gaseous CH3CHCCCH2CH3 was studied in ωB97M-V//ωB97X-D3(BJ) (remark: not checked against measurements), where its adiabatic EA equals 0.61 eV.
gaseous BF2(SMe2) (name: (dimethyl sulfide)difluoroboron) was studied in ωB97M-V//ωB97X-D3(BJ) (remark: not checked against measurements), where its adiabatic electron affinity for forming the anion as weakly bound fragments equals 1.07 eV.